First-principles data

HSE06@PBE run on Hg2TeO3 (mercury(I) tellurite) (No. 28), at 1 GPa (remark: doubtful: the step to a band edge, which was taken from another method's bands, may not hold here) finished: calculated band gap = 2.7 eV
rev-vdW-DF2 run on Sc4SiO8 (No. 12), at 1.5 GPa finished: calculated band gap = 3.5 eV
GGA-PBE run on Fe4Ni (No. 12), +3% biaxial strain in the (100) plane, other dimensions held finished: mean distance to the nearest neighbour = 2.523 Å, shortest distance from Fe to its first shell of neighbours = 2.522 Å, longest distance from Fe to its first shell of neighbours = 2.678 Å
PET-OMat-S (machine-learned potential) run on InAuSb2 (No. 160) finished: elastic constant C44 = 3.34 GPa, Poisson's ratio (Hill average) = 0.429, longitudinal speed of sound in a polycrystal = 2.729 km/s, transverse speed of sound in a polycrystal = 0.963 km/s, elastic Debye temperature = 101.6 K
PBE+D3(BJ) run on GaB3N3As (No. 25) (remark: doubtful: the k-mesh, or the interpolation on it, may be too coarse) finished: density of states within about 0.2 eV of the Fermi level = 0.048 states/eV per atom
vdW-DF-cx run on WMo3Se2Te6 (Cm) (remark: doubtful) finished: mean electron mass = 0.56 m_e
MACE-MPA-0 (machine-learned potential) run on ScIn2Ga3N6 (P31m) finished: shear modulus (Hill average) = 54.02 GPa, Young's modulus (Hill average) = 139.7 GPa, elastic constant C11 = 181.2 GPa, elastic constant C12 = 69.71 GPa, elastic constant C13 = 67.15 GPa, elastic constant C33 = 253.9 GPa
AM05 run on orthorhombic BTO, +1% uniaxial strain along [010] finished: energy relative to the unstrained cell = 0.777 meV/atom, uniaxial stress, positive in tension = 1.881 GPa